The (112) face of D022-scandium trialuminide in No. 139 was studied in r²SCAN+rVV10, where its work function φ equals 3.76 eV.